We ran r²SCAN on MgO and found that its bulk over shear modulus is 1.24, its longitudinal sound speed is 9.82 km/s, its transverse sound speed is 6.13 km/s, its mean sound speed is 6.75 km/s, its Debye temperature is 956 K and its minimum lattice thermal conductivity is 2.8 W/(m K). Experiment gives it a longitudinal speed of sound of 9.699 km/s (rock salt, 298 K, Hill average from single-crystal constants, ultrasonic pulse), a transverse speed of sound of 6.01 km/s (periclase, 298 K, isotropic average from elastic moduli) and a Debye temperature of 950 K (calorimetric, from low-temperature heat capacity).
We ran r²SCAN on Nb2Rh4Zn3 [C2/m, #12] (remark: metallic, and in good metals electrons carry most of the heat) and found that its bulk over shear modulus is 3.05, its longitudinal sound speed is 5.37 km/s, its transverse sound speed is 2.57 km/s, its mean sound speed is 2.89 km/s, its Debye temperature is 353 K and its minimum lattice thermal conductivity is 0.98 W/(m K).
When Sr3Pd4In4 [Immm, #71] is calculated with r²SCAN (remark: metallic, and in good metals electrons carry most of the heat), the bulk over shear modulus is 3.15, the longitudinal sound speed is 3.62 km/s, the transverse sound speed is 1.71 km/s, the mean sound speed is 1.92 km/s, the Debye temperature is 199 K and the minimum lattice thermal conductivity is 0.47 W/(m K).
When YCuMgTe3 [P2_1/m, #11] is calculated with r2SCAN+rVV10, the bulk over shear modulus is 2.00, the longitudinal sound speed is 3.62 km/s, the transverse sound speed is 1.98 km/s, the mean sound speed is 2.21 km/s, the Debye temperature is 221 K and the minimum lattice thermal conductivity is 0.48 W/(m K).